First-principles data

| Formula | Symmetry | Functional | m_e* [mₑ] |
|---|---|---|---|
| BeMg3S2Se2 | R3m, No. 160 | DFT (PBEsol) | 0.22 |